Calculated properties

crystal	symmetry	case	method	remark	result	expt.
orthorhombic NaLiO	Pnma, #62	-	the RPA on the volume (on PBEsol's orbitals)	-	equilibrium volume V0 within the random phase approximation (RPA) 9.89 Å^3/atom	-
hexagonal As2S3	P63cm, #185	-	r2SCAN+rVV10	-	net spin moment 0.0 Bohr magnetons per atom	-
monoclinic LiBaAsP6	P21/m, #11	gap: HSE06, wavelength: 589, thickness: 500	r2SCAN with independent particles and HSE06's gap, at long wavelengths	-	zero-frequency IPA refractive index n(0) 2.76; zero-frequency birefringence at the independent-particle level 0.107	-
tetragonal RaBaTe4	I422, #97	-	r2SCAN+rVV10	-	calculated band gap 0.8 eV	-
TaPd6Tl	P-6m2	-	DFT-PBE	-	ρ 13.10 g/cm³; energy relative to competing phases 59 meV per atom; cohesive energy Ec 4.34 eV atom⁻¹; Fermi-level density of states 0.45 per eV per atom	-
Ca3PtI4	P-3m1	-	rev-vdW-DF2	the crystal is unstable	energy required to liberate iodine as a solid 1.38 eV per I atom	-
monoclinic Fe3CrO6	Cm, #8	-	r2SCAN+U	-	magnetisation μ₀M with spins free to rotate 0.16 T; ΔE = E(FM) − E(lowest order, noncollinear included) 199 meV per magnetic atom	-
hexagonal Mn4SbAs3	P-6m2, #187	-	DFT (r2SCAN)	-	net spin moment 1.9 Bohr magnetons per atom	-
monoclinic ZnV2O6	C2, #5	-	DFT (r2SCAN)	-	net spin moment 0.0 Bohr magnetons per atom	-
trigonal WB2PSe3	P-3m1, #164	-	r2SCAN+rVV10	-	ρ 6.70 g/cm³; cohesive energy Ec 5.10 eV atom⁻¹	-
cubic Cs4PtI2	Fd-3m, #227	-	DFT-PBE	-	enthalpy of formation -0.8 eV atom⁻¹	-
Fe(CN)2	P-31m	-	r2SCAN+rVV10	-	average volume per atom 13 Å^3/atom	-
monoclinic MgB2O4	C2/c, #15	-	a learned potential, which relaxed it where DFT didn't	-	MLFF-relaxed volume 9.62 Å^3/atom; formation energy from geometry optimization with a machine learning interatomic potential alone -2.824 eV atom⁻¹; ML-predicted energy above hull at the ML-relaxed geometry 75 meV per atom	-
U2Ag9Al8	R-3m	-	DFT-PBE	-	ρ 7.85 g/cm³; energy relative to competing phases 98 meV per atom; cohesive energy Ec 3.33 eV atom⁻¹; Fermi-level density of states 0.65 per eV per atom	-
tetragonal CsNa2	I4/mcm, #140	-	DFT (r2SCAN)	-	ρ 1.57 g/cm³; energy relative to competing phases 42 meV per atom; cohesive energy Ec 0.90 eV atom⁻¹; Fermi-level density of states 0.60 per eV per atom	-
rhombohedral LiYSe2	R-3m, #166	-	DFT (r2SCAN)	-	enthalpy of formation -2.0 eV atom⁻¹	-
triclinic MgFeV2O8	P-1, #2	-	r2SCAN+U	-	enthalpy of formation -2.2 eV atom⁻¹	-
trigonal CaAlSiH	P3m1, #156	-	r2SCANh	-	calculated direct band gap 1.85 eV; ρ 2.29 g/cm³; energy relative to competing phases 5 meV per atom	-
tetragonal HfZr3O6Te2	P4mm, #99	-	r2SCAN+rVV10	-	ρ 7.27 g/cm³; cohesive energy Ec 6.98 eV atom⁻¹	-
tetragonal Ba2Cd	I4/mmm, #139	-	r2SCAN+rVV10	-	ρ 4.66 g/cm³; energy relative to competing phases -10 meV per atom; cohesive energy Ec 2.18 eV atom⁻¹; Fermi-level density of states 1.04 per eV per atom	-
Hg2SO4	P2/c	-	DFT (r2SCAN)	-	enthalpy of formation -1.1 eV atom⁻¹	formation enthalpy -743.1 kJ/mol (monoclinic, 298 K)
orthorhombic CsTaTe3	Pna21, #33	-	DFT-PBE	-	net spin moment 0.0 Bohr magnetons per atom	-
Eu2RuRh4B4	Fmmm	-	DFT (r2SCAN)	-	ρ 9.33 g/cm³; energy relative to competing phases 3 meV per atom; cohesive energy Ec 5.85 eV atom⁻¹; Fermi-level density of states 0.63 per eV per atom	-
triclinic BiB2O3F3	P1, #1	-	hybrid DFT (HSE06)	-	net spin moment 0.0 Bohr magnetons per atom	-